Calculated properties

Mg₂N₂Sr (P3̄m1) (gap: G0W0, wavelength: 193, period: 100, width: 30, height: 150) was studied in r²SCAN with the gap of G₀W₀@r²SCAN, with independent particles, where its thin-film refractive index (n) at λ = 193 nm equals 2.29 and its film extinction coefficient at 193 nm equals 1.01.
CaH₁₂IrReY₂ (R3m) (gap: HSE06, wavelength: 193, period: 100, width: 30, height: 150) was studied in r²SCAN with the gap of HSE06, with independent particles, where its thin-film refractive index (n) at λ = 193 nm equals 2.86 and its film extinction coefficient at 193 nm equals 0.92.
O₄Sn₃ (P2₁/c) (gap: HSE06, wavelength: 193, period: 100, width: 30, height: 150) was studied in r²SCAN with the gap of HSE06, with independent particles, where its thin-film refractive index (n) at λ = 193 nm equals 1.68 and its film extinction coefficient at 193 nm equals 1.16.
Nb5SiSb2 (I4/mcm) (gap: HSE06, wavelength: 193, period: 100, width: 30, height: 150) was studied in r²SCAN+rVV10, with independent particles, where its thin-film refractive index (n) at λ = 193 nm equals 2.38 and its film extinction coefficient at 193 nm equals 2.14.
Within r²SCAN with the gap of HSE06, with independent particles, Ga11Ti2V11O48 (P1) (gap: HSE06, wavelength: 193, period: 100, width: 28, height: 150) is found to have a thin-film refractive index (n) at λ = 193 nm of 2.21 and a film extinction coefficient at 193 nm of 1.17.
Within r²SCAN with the gap of HSE06, with independent particles, Mn₄Ni₈OS₁₁ (P6₃mc) (gap: HSE06, wavelength: 193, period: 100, width: 30, height: 150) is found to have a thin-film refractive index (n) at λ = 193 nm of 2.43 and a film extinction coefficient at 193 nm of 1.36.
HgO₆V₂ (C2/m) (gap: HSE06, wavelength: 193, period: 100, width: 30, height: 150) was studied in r²SCAN with the gap of HSE06, with independent particles, where its thin-film refractive index (n) at λ = 193 nm equals 2.37 and its film extinction coefficient at 193 nm equals 1.21.
Within r²SCAN with the gap of HSE06, with independent particles, tetragonal zircon BiO₄V (gap: HSE06, wavelength: 193, period: 100, width: 30, height: 150) is found to have a thin-film refractive index (n) at λ = 193 nm of 2.82 and a film extinction coefficient at 193 nm of 1.17.
Within r²SCAN, with independent particles, AuO (P2₁/c) (gap: own, wavelength: 193, period: 100, width: 30, height: 150) is found to have a thin-film refractive index (n) at λ = 193 nm of 2.10 and a film extinction coefficient at 193 nm of 1.47.
Within r²SCAN with the gap of HSE06, with independent particles, CaDyN₂NbO₄Ti (P2₁) (gap: HSE06, wavelength: 193, period: 100, width: 30, height: 150) is found to have a thin-film refractive index (n) at λ = 193 nm of 2.16 and a film extinction coefficient at 193 nm of 1.21.
NiIr2O6 (P42/mnm) (gap: HSE06, wavelength: 193, period: 100, width: 30, height: 150) was studied in r²SCAN, with independent particles, where its thin-film refractive index (n) at λ = 193 nm equals 2.11 and its film extinction coefficient at 193 nm equals 1.25.
Within r²SCAN with the gap of HSE06, with independent particles, BiInSe2 (C2) (gap: HSE06, wavelength: 193, period: 100, width: 30, height: 150) is found to have a thin-film refractive index (n) at λ = 193 nm of 1.64 and a film extinction coefficient at 193 nm of 1.80.
Within r²SCAN with the gap of HSE06, with independent particles, ordered CoFe₂Te₀.₇₅Se₂.₂₅ (Pm) (gap: HSE06, wavelength: 193, period: 100, width: 30, height: 150) is found to have a thin-film refractive index (n) at λ = 193 nm of 2.19 and a film extinction coefficient at 193 nm of 1.09.
Within r²SCAN+U with the gap of VASP's G₀W₀@r²SCAN, with independent particles, NiO₆V₂ (C2/m) (gap: G0W0, wavelength: 193, period: 100, width: 30, height: 150) is found to have a thin-film refractive index (n) at λ = 193 nm of 2.24 and a film extinction coefficient at 193 nm of 1.26.
AgBa₆Li₂N₁₂Re₃ (P2₁/m) (gap: own, wavelength: 193, period: 100, width: 30, height: 150) was studied in r²SCAN with the gap of VASP's r²SCAN, with independent particles, where its thin-film refractive index (n) at λ = 193 nm equals 2.19 and its film extinction coefficient at 193 nm equals 1.21.
Within r²SCAN with the gap of HSE06, with independent particles, CrInN₁₁OSn₃Zn₇ (Pmn2₁) (gap: HSE06, wavelength: 193, period: 100, width: 30, height: 150) is found to have a thin-film refractive index (n) at λ = 193 nm of 2.20 and a film extinction coefficient at 193 nm of 1.17.
Within r²SCAN with the gap of G₀W₀@r²SCAN, with independent particles, Bi₂O₄Sr (R3̄m) (gap: G0W0, wavelength: 193, period: 100, width: 30, height: 150) is found to have a thin-film refractive index (n) at λ = 193 nm of 2.24 and a film extinction coefficient at 193 nm of 0.99.
O₆WY₂ (P321) (gap: HSE06, wavelength: 193, period: 100, width: 30, height: 150) was studied in r²SCAN with the gap of HSE06, with independent particles, where its thin-film refractive index (n) at λ = 193 nm equals 2.14 and its film extinction coefficient at 193 nm equals 1.40.
OSeSrZn (R3m) (gap: G0W0, wavelength: 193, period: 100, width: 30, height: 150) was studied in r²SCAN with the gap of G₀W₀@r²SCAN, with independent particles, where its thin-film refractive index (n) at λ = 193 nm equals 2.51 and its film extinction coefficient at 193 nm equals 1.05.
Within r²SCAN with the gap of HSE06, with independent particles, L-FOSb (Pnma) (gap: HSE06, wavelength: 193, period: 100, width: 30, height: 150) is found to have a thin-film refractive index (n) at λ = 193 nm of 2.11 and a film extinction coefficient at 193 nm of 1.16.
Within PBEsol, with independent particles, CNTa₃ (R3m) (gap: HSE06, wavelength: 193, period: 100, width: 30, height: 150) is found to have a thin-film refractive index (n) at λ = 193 nm of 2.15 and a film extinction coefficient at 193 nm of 2.04.
CoFe₂S₃ (Imm2) (gap: own, wavelength: 193, period: 100, width: 30, height: 150) was studied in r²SCAN, with independent particles, where its thin-film refractive index (n) at λ = 193 nm equals 2.12 and its film extinction coefficient at 193 nm equals 1.10.
ordered RbInTe₀.₅S₁.₅ (C2/c) (gap: G0W0, wavelength: 193, period: 100, width: 30, height: 150) was studied in r²SCAN+rVV10 with the gap of G₀W₀@r²SCAN, with independent particles, where its thin-film refractive index (n) at λ = 193 nm equals 2.38 and its film extinction coefficient at 193 nm equals 1.16.
MgPdF6 (R-3) (gap: HSE06, wavelength: 193, period: 100, width: 30, height: 150) was studied in r²SCAN with the gap of HSE06, with independent particles, where its thin-film refractive index (n) at λ = 193 nm equals 2.42 and its film extinction coefficient at 193 nm equals 0.81.
Within r²SCAN with the gap of HSE06, with independent particles, Ba2PtO3 (Immm) (gap: HSE06, wavelength: 193, period: 100, width: 30, height: 150) is found to have a thin-film refractive index (n) at λ = 193 nm of 2.33 and a film extinction coefficient at 193 nm of 1.06.
BiLa₃O₁₀Pd₄ (Pm) (gap: G0W0, wavelength: 193, period: 100, width: 30, height: 150) was studied in r²SCAN with the gap of G₀W₀@r²SCAN, with independent particles, where its thin-film refractive index (n) at λ = 193 nm equals 2.40 and its film extinction coefficient at 193 nm equals 1.24.
La₇Mg₂N₈ (P3̄m1) (gap: HSE06, wavelength: 193, period: 100, width: 30, height: 150) was studied in PBEsol, with independent particles, where its thin-film refractive index (n) at λ = 193 nm equals 2.26 and its film extinction coefficient at 193 nm equals 1.44.
Within r²SCAN with the gap of G₀W₀@r²SCAN, with independent particles, Ba₂Re₆S₁₁ (R3̄c) (gap: G0W0, wavelength: 193, period: 100, width: 30, height: 150) is found to have a thin-film refractive index (n) at λ = 193 nm of 2.43 and a film extinction coefficient at 193 nm of 2.04.
Bi₂NaNbO₆ (Pa3̄) (gap: HSE06, wavelength: 193, period: 100, width: 30, height: 150) was studied in r²SCAN+U with the gap of HSE06, with independent particles, where its thin-film refractive index (n) at λ = 193 nm equals 2.25 and its film extinction coefficient at 193 nm equals 1.24.
Ni4TaNb4Sb3O24 (P1) (gap: HSE06, wavelength: 193, period: 100, width: 30, height: 150) was studied in r²SCAN+U with the gap of HSE06, with independent particles, where its thin-film refractive index (n) at λ = 193 nm equals 2.26 and its film extinction coefficient at 193 nm equals 1.15.
GaSeCl (Pnnm) (gap: HSE06, wavelength: 193, period: 100, width: 30, height: 150) was studied in r²SCAN with the gap of HSE06, with independent particles, where its thin-film refractive index (n) at λ = 193 nm equals 2.38 and its film extinction coefficient at 193 nm equals 1.19.
Within r²SCAN with the gap of HSE06, with independent particles, Ba4SrGe2N6 (Cc) (gap: HSE06, wavelength: 193, period: 100, width: 30, height: 150) is found to have a thin-film refractive index (n) at λ = 193 nm of 2.22 and a film extinction coefficient at 193 nm of 1.25.